{"formula": "DyCu2Pb", "sg": "Fm-3m, #225", "xc": "PBEsol+SOC", "net spin moment [Bohr magnetons per atom]": 1.13}
{"formula": "SnMoSe4", "sg": "Cm, #8", "case": "at 2 gigapascals", "xc": "r²SCAN+rVV10", "density of states within about 0.2 eV of the Fermi energy [states/eV per atom]": 0.387}
{"formula": "ZnY2Pd3", "sg": "P4/mmm, #123", "case": "(001) in-plane biaxial strain of -1%", "xc": "hybrid DFT (HSE06)", "calculated band gap Eg [eV]": 0.00}
{"formula": "ThZrTiO6", "sg": "Cm", "case": "+0.8% uniaxial strain along [100]", "xc": "r²SCAN+rVV10", "calculated minimum direct band gap [eV]": 3.811}